First-principles data

ordered In0.5Al0.5P in P-4m2, Ge on the In site, with the pure elements as reservoirs
functional: rev-vdW-DF2 with HSE06 band edges
remark: not checked against measurements
formation energy with Fermi level in mid gap: 0.64 eV
most stable charge with Fermi level in mid gap: 1 e

tetragonal lead titanate, Cd on the Ti site, with the pure elements as reservoirs
functional: rev-vdW-DF2 with HSE06 band edges
remark: not checked against measurements
formation energy with Fermi level in mid gap: 6.33 eV
most stable charge with Fermi level in mid gap: -2 e